First-principles data

formula  space group  system  functional  DOS within ~0.4 eV of EF [states/eV per atom]
copper germanide (Cu7Ge)  Fm-3m  neutral vacant Cu site (Va_Cu) (next to 12 Cu), 32-atom host supercell  DFT-LDA  0.284